Computed values

We ran HSE06 on the CoCr$_{2}$(110) surface (No. 139) (film 8.5 angstroms in thickness) and found that its electron work function is 4.37 eV.